Computed values

Compound; Space group; Case; Method; Remark; Energy of the overall reaction per atom removed [eV]
α-AlF₃(01-12) at its fivefold-coordinated site; -; reaction Al* + 3 F* + 3 NH3(g) → Al vacancy + Al(NH2)3(g) + 3 HF(g) at a top Al atom (originally bonded to 5 F), 1.92 nm² supercell; ωB97M-V//r2SCAN+rVV10; r2SCAN+rVV10 missed its lab check on which materials etch; 8.40
fluorinated α-Al₂O₃(0001) with 10.2 F/nm²; -; reaction Al* + 3 F* + 2 pyridine(g) → Al vacancy + AlF3(py)2(g) (py = pyridine) at a top Al atom (originally bonded to 3 F and 3 O), rebuilt surface, 1.37 nm² simulation cell; rev-vdW-DF2//r2SCAN+rVV10; "not checked against measurements; the starting site has a lower form; the surface has many rebuilt forms, and lower ones may exist"; 1.43
bulk crystalline ZrF₄; C2/c; etch reaction ZrF4(s) + 4 CH4(g) → Zr(CH3)4(g) + 4 HF(g); rev-vdW-DF2//r2SCAN+rVV10; only r2SCAN+rVV10 has a lab check's verdict; 11.71
β-ZrF4(-111); -; reaction Zr* + 4 F* + HCl(g) → Zr vacancy + ZrF3Cl(g) + HF(g) at a top Zr atom (originally bonded to 6 F), 1.80 nm² cell; ωB97M-V//r2SCAN+rVV10; r2SCAN+rVV10 missed its lab check on which materials etch; 2.96
fluorinated (-111) facet of m-HfO₂ carrying 18.3 F per square nanometre; -; reaction Hf* + 4 F* + C2H6(g) → Hf vacancy + HfF3(C2H5)(g) + HF(g) at a top Hf atom (originally bonded to already come out onto the surface, 6.3 Å from its site, and has 6 F), rebuilt surface, 1.31 nm² simulation cell; r2SCAN+rVV10; "this method missed its lab check on which materials etch; the surface has many rebuilt forms, and lower ones may exist; the surface is metastable, as it has a lower form"; 5.20